Simulation summary

MnCaSiS4 (C2/c) / r2SCAN meta-GGA / ΔE_f -1.30 eV per atom
V3B4 (P42/nmc) / r2SCAN meta-GGA / ΔE_f -0.88 eV per atom; vs observed: V3B4 (Immm): formation enthalpy -486.6 kJ/mol, or -0.72047 eV/atom (298 K)
WInN2 (P63/mmc) / DFT (PBEsol) / ΔE_f -0.13 eV per atom
ScYCa4N4 (P3m1) / r2SCAN meta-GGA / ΔE_f -1.31 eV per atom
Sb2Te3 (P63mc) / r2SCAN+rVV10 / ΔE_f -0.13 eV per atom; vs observed: Sb2Te3 (rhombohedral, R-3m): formation enthalpy -56.5 kJ/mol (298 K)
BeY6I12 (P-1) / r2SCAN meta-GGA / ΔE_f -1.35 eV per atom
Mg2La8P3S6 (R-3m) / r2SCAN+rVV10 / ΔE_f -2.06 eV per atom
Be2Nd2O5 (C2/c) / r2SCAN meta-GGA / ΔE_f -3.32 eV per atom
Ta2Sc5B12 (Immm) / r2SCAN meta-GGA / ΔE_f -0.86 eV per atom
ordered Ge0.5Si3.5As3 (C2/m) / r2SCAN0 / ΔE_f -0.10 eV per atom
AuTa2C (P63/mmc) / DFT (PBEsol) / ΔE_f -0.50 eV per atom
Zr4O7F (P-43m) / r2SCAN meta-GGA / ΔE_f -3.56 eV per atom
TiNbB4 (Immm) / r2SCAN meta-GGA / ΔE_f -0.96 eV per atom
Ga2BaLi2O2N2 (P42/m) / DFT-LDA / ΔE_f -1.62 eV per atom
Cu3Rb2Se3 (Cmcm) / r2SCAN+rVV10 / ΔE_f -0.61 eV per atom
Be3ZnTe4 (I-42m) / r2SCAN meta-GGA / ΔE_f -0.48 eV per atom
ordered GaSe0.5S0.5 (P63mc) / HSE06+D3 / ΔE_f -0.71 eV per atom
LiMgCuSn (F-43m) / HSE06 hybrid DFT / ΔE_f -0.27 eV per atom
Cd(IO3)2 (P21) / r2SCAN+rVV10 / ΔE_f -0.64 eV per atom
Be5Si2N6 (Cm), no spin / HSE06 hybrid DFT / ΔE_f -1.20 eV per atom
MgP2N4 (I-42d) / r2SCAN meta-GGA / ΔE_f -0.65 eV per atom
WMoO4H2 (P-1) / r2SCAN+U / ΔE_f -1.51 eV per atom
Ta5As4Se (P-6m2) / DFT (PBEsol) / ΔE_f -0.59 eV per atom
BeNi14Ge5 (P4/nmm) / r2SCAN meta-GGA / ΔE_f -0.24 eV per atom
Ac2OTe4 (Amm2) / vdW-DF3-opt2 / ΔE_f -1.68 eV per atom
RuLaB4 (Pbam) / r2SCAN meta-GGA / ΔE_f -0.52 eV per atom
CaLi2Te2 (P-3m1), ISPIN = 1 / r2SCAN meta-GGA / ΔE_f -1.49 eV per atom
Nb2Au3Cu3Te8 (R3m) / r2SCAN meta-GGA / ΔE_f -0.33 eV per atom
Mg2Zn2GaAsSe4 (R3m) / r2SCAN meta-GGA / ΔE_f -0.99 eV per atom
Al4ZnAs4S (R3m) / r2SCAN meta-GGA / ΔE_f -0.69 eV per atom
Pd2ZrIn (Fm-3m) / r2SCAN meta-GGA / ΔE_f -0.75 eV per atom
Ba3W2O9 (R-3c) / r2SCAN meta-GGA / ΔE_f -2.92 eV per atom